First-principles data

Compound; Symmetry; Case; Method; Electron affinity [eV]; observed
SnO2; P-3m1, No. 164; free-standing 2D crystal, 3-layer-thick film; DFT (r2SCAN); 5.8; SnO2 (P42/mnm): electron affinity 4.9 eV